DFT results

Formula	Space group	Method	Shear modulus (VRH average) [GPa]	Polycrystalline Young's modulus (Hill) [GPa]	Elastic tensor component C<sub>11</sub> [GPa]	Elastic tensor component C<sub>12</sub> [GPa]	Elastic tensor component C<sub>13</sub> [GPa]	Elastic tensor component C<sub>33</sub> [GPa]
ZrIr<sub>2</sub>Co	P4/mmm, No. 123	PET-OMat-S (machine-learned potential)	133.8	337.4	364.3	162.2	177.4	354.9